GGA-PBEsol gives VW3CN3 (P-6m2) a computed E<sub>gap</sub> of 0.00 eV.
Stillinger-Weber (force field) predicts that Cd<sub>4</sub>HgS<sub>3</sub>Te<sub>2</sub> (R3m, no. 160) (+4.5% shear strain between [11-20] and [1-100]) has a min. optical phonon freq. at Γ (imag. as negative) of 34.92 cm⁻¹.
revTPSS predicts that VCr<sub>2</sub> (I4/mmm, no. 139) has an atomic volume of 11.7 A^3/atom.
r²SCAN predicts that orthorhombic-I HfO<sub>2</sub> (Pbca, no. 61) has a formation enthalpy of -3.79 eV atom⁻¹. As measured, HfO2 (monoclinic, P21/c) has a formation enthalpy of -1144.7 kJ/mol (298 K).